Computed values

[DFT (LDA)] lautite (CuAsS) in Pnma, (100) surface, 5.6 Å film: surface energy = 0.62 J/m²
[DFT-PBE] tungsten aluminum nitride (WAlN2) in P3m1, no. 156, (11-20) face, 4.5 Å film: surface energy = 1.50 J/m²
[DFT-PBE] PbSnSSe in P3m1, no. 156, (11-20) face, 8.2 Å film (remark: doubtful: it includes the strain energy of another functional's geometry): surface energy = 0.22 J/m²
[DFT-PBE] Pd5Ni intermetallic in P-3m1, no. 164, (10-10) face, 4.8 Å film: surface energy = 1.55 J/m²
[DFT (LDA)] PtCu2 intermetallic in P21/m, no. 11, (0 0 1) face, 12.8 Å film (remark: doubtful: it includes the strain energy of another functional's geometry): surface energy = 1.76 J/m²
[DFT-PBE] zinc-blende BP in F-43m, (110) surface, 9.6 Å film: surface energy = 1.95 J/m²
[BLYP] tantalum monosulfide (TaS) in P-6m2, no. 187, (11-20) face, 9.8 Å film (remark: doubtful: it includes the strain energy of another functional's geometry): surface energy = 0.65 J/m²
[WC] stannous sulfide (SnS) in Pnma, no. 62, (0 1 0) face, 8.0 Å film (remark: doubtful: it includes the strain energy of another functional's geometry): surface energy = 0.42 J/m²
[DFT (LDA)] Ba2ZrS4 in I4/mmm, (100) surface, 12.3 Å film (remark: doubtful: it includes the strain energy of another functional's geometry): surface energy = 0.57 J/m²
[PBE+D3(BJ)] Cs3BrI2 in Cmmm, no. 65, (1 0 0) face, 15.7 Å film (remark: doubtful: it includes the strain energy of another functional's geometry): surface energy = 0.23 J/m²
[SevenNet-l3i5 (machine-learned potential)] PdNi2 in P-3m1, (11-20) surface, 5.2 Å film: surface energy = 1.84 J/m²
[RPBE] HfTiN2 in P4/mmm, (110) surface, 8.8 Å film (remark: doubtful: it includes the strain energy of another functional's geometry): surface energy = 1.08 J/m²
[SevenNet-l3i5+D3(BJ) (machine-learned potential)] aluminum gallium nitride (Al5GaN6) in P31m, no. 157, (10-10) face, 14.1 Å film: surface energy = 2.70 J/m²
[DFT (LDA)] Al2PSb in R3m, no. 160, (11-20) face, 8.3 Å film (remark: doubtful: it includes the strain energy of another functional's geometry): surface energy = 0.73 J/m²
[SevenNet-l3i5 (machine-learned potential)] Ca3Cu2O4Cl2 in I4/mmm, no. 139, (1 0 1) face, 11.5 Å film: surface energy = 0.75 J/m²
[MACE-MPA-0 (machine-learned potential)] lanthanum ruthenium phosphide (LaRu2P2) in I4/mmm, no. 139, (1 0 1) face, 7.5 Å film: surface energy = 1.31 J/m²
[DFT (LDA)] thortveitite (scandium pyrosilicate), (1 1 0) face, 5.1 Å film (remark: doubtful: it includes the strain energy of another functional's geometry): surface energy = 1.40 J/m²
[DFT-r2SCAN] Sr2MgWO6 in I4/m, (100) surface, 5.6 Å film (remark: doubtful: it includes the strain energy of another functional's geometry): surface energy = 1.21 J/m²
[DFT-PBE] tantalum niobium nitride (TaNb3N4) in Imm2, no. 44, (1 0 0) face, 5.9 Å film (remark: doubtful: it includes the strain energy of another functional's geometry): surface energy = 2.67 J/m²
[DFT-PBE] yttrium lutetium oxide (YLuO3) in P-3m1, no. 164, (11-20) face, 3.6 Å film: surface energy = 1.19 J/m²
[SevenNet-l3i5 (machine-learned potential)] LiSbO3 in R-3, (11-20) surface, 7.8 Å film: surface energy = 1.14 J/m²
[DFT-r2SCAN] LaCu2In in Fm-3m, (110) surface, 7.2 Å film: surface energy = 1.02 J/m²
[DFT-PBE] indium monophosphide (InP), (1 1 0) face, 8.4 Å film: surface energy = 0.58 J/m²; vs measured: surface energy = 0.86 J/m² ((110) face, fracture surface energy)
[DFT-PBEsol] sodium iron arsenide (NaFeAs) in P4/nmm, no. 129, (1 0 0) face, 5.9 Å film (remark: doubtful: it includes the strain energy of another functional's geometry): surface energy = 1.14 J/m²
[optB88-vdW] lanthanum iridium germanide (LaIrGe3) in I4mm, no. 107, (1 0 0) face, 6.6 Å film (remark: doubtful: it includes the strain energy of another functional's geometry): surface energy = 1.02 J/m²
[DFT-PBE] δ-titanium(II) hydride, (1 1 0) face, 7.8 Å film: surface energy = 1.61 J/m²
[DFT-PBE] CdHgZnTe3 in Imm2, (010) surface, 6.7 Å film (remark: doubtful: it includes the strain energy of another functional's geometry): surface energy = 0.19 J/m²
[DFT-PBE] cobalt nickel silicide (CoNi2Si6) in Immm, no. 71, (1 0 0) face, 7.6 Å film: surface energy = 1.35 J/m²
[DFT (LDA)] PbFCl-type zirconium oxide sulfide, (1 0 0) face, 5.4 Å film (remark: doubtful: it includes the strain energy of another functional's geometry): surface energy = 1.63 J/m²
[PET-OMat-S (machine-learned potential)] orthorhombic magnesium silicon nitride, (0 1 0) face, 9.7 Å film: surface energy = 1.96 J/m²
[optB88-vdW] cotunnite-type strontium dihydride, (0 0 1) face, 18.0 Å film (remark: doubtful: it includes the strain energy of another functional's geometry): surface energy = 0.73 J/m²
[DFT-PBEsol] palladium nickel germanide (PdNiGe2) in Pmn21, no. 31, (1 0 0) face, 7.0 Å film: surface energy = 1.48 J/m²